Computed values

Calculations on Mn at the (10-13)[1-210] symmetric tilt grain boundary in hcp Ru (substituting for Ru, 4.5 solute atoms per nm²) with DFT (LDA) yield a magnetic moment of the Mn impurity of 1.72 μB. Calculations on Mn at the Σ27 (115)[1-10] symmetric tilt grain boundary in fcc Cu (substituting for Cu, 1.0 solute atoms per nm²) with DFT-PBEsol (remark: may depend on the cell's size) yield a magnetic moment of the Mn impurity of 3.71 μB.